First-principles data

HfIrCu4 (F-43m) / HSE06 hybrid DFT / average DOS within approximately ±0.4 eV of the Fermi level: 0.510 states/eV per atom
Ir3Co (P-6m2), Fe-on-Ir substitution (Fe_Ir) (next to 12 Ir), 1 of 27 replaced / DFT (PBEsol) / average DOS within approximately ±0.4 eV of the Fermi level: 1.148 states/eV per atom / spin polarization P close to the Fermi level: 2.59 % / net spin magnetization integrated over the cell: 19.12 Bohr magnetons / largest local magnetic moment (spin contribution): 2.524 Bohr magnetons
YPdAl (Pnma) / TM / average DOS within approximately ±0.4 eV of the Fermi level: 0.523 states/eV per atom
NbMo2Pt4Al4 (Cm), neutral Pt vacancy (next to 2 Al, 2 Mo, 2 Nb and 6 Pt), 33-atom cell / r²SCAN+rVV10 (remark: doubtful: the average over energy may be far from the value at the Fermi level itself, and can even change the other way) / average DOS within approximately ±0.4 eV of the Fermi level: 0.599 states/eV per atom
Zr2Cu2Zn (P4/mbm) / r²SCAN+SOC / average DOS within approximately ±0.4 eV of the Fermi level: 0.832 states/eV per atom
AsS (arsenic monosulfide) (C2/m), Sb-on-S substitution (Sb_S), 1 of 24 replaced / vdW-DF2 / average DOS within approximately ±0.4 eV of the Fermi level: 0.110 states/eV per atom
RhCu2In (P4/mmm) / DFT-LDA / average DOS within approximately ±0.4 eV of the Fermi level: 0.291 states/eV per atom
Ru5CuAl6 (Immm), neutral O interstitial (O_i), 24-atom supercell / AM05 / average DOS within approximately ±0.4 eV of the Fermi level: 0.473 states/eV per atom